We ran PBE0-D3(BJ)//ωB97X-D3(BJ) on the gas-phase dissociation MoCpBr → MoBr + Cp (remark: not checked against measurements) and found that its D_0 is 3.68 eV.

When a 3-atom Ti cluster on Si(111), with one CH3 on each top Si atom (lowest form found, unreacted with the surface) is calculated with r²SCAN+rVV10 (remark: this method missed its lab check; an atom lies within the surface; may include a change of the surface itself; includes the cost of raising sunken adatoms to the surface; rests on an intact structure that is metastable against reacting with the surface), the dissociation energy for loss of one atom as an isolated adatom is -0.82 eV.

When the third transition state in the aqueous cleavage of the B-O bond of B(OH)2-OSi(OH)3 (a cluster model of borosilicate glass) by NH3 (3 further explicit waters, etchant at 1 mol/L, associative path; at this point: B-O breaks) is calculated with B3LYP-D4/C-PCM, the interatomic distance r(B-O) for the bond to the departing group is 1.963 Å and the modulus of the imaginary frequency ω_i is 178 cm⁻¹.

When gas-phase SeF₄ fragmenting into SeF₃ and atomic fluorine is calculated with r²SCAN-D4//ωB97X-D3(BJ) (remark: not checked against measurements), the D_0 is 3.87 eV.